According to DFT (r2SCAN), orthorhombic LaCuHgAu [Amm2] ((1,1) superlattice) has a mean separation ⟨d⟩ between mercury and its 10 closest neighbors of 3.054 Å.